DFT results

| formula | case | method | remark | result |
|---|---|---|---|---|
| zircon-type ZrSiO4 | complex of a Zr vacancy and P substituting for Si, charge 0, spin 1/2, about C1 symmetry | PBEsol on HSE06 geometries | this charge is never the stable one | spin population summed over all O atoms 1.02 electrons; spin population summed over all P atoms 0.00 electrons; spin population summed over all Si atoms -0.01 electrons; spin population summed over all Zr atoms -0.01 electrons |
| rutile (TiO2) | Os substituting for Ti, charge +1, spin 3/2, about D2h symmetry | r2SCAN on HSE06 geometries | - | spin population summed over all O atoms 0.93 electrons; spin population summed over all Os atoms 1.89 electrons; spin population summed over all Ti atoms 0.18 electrons |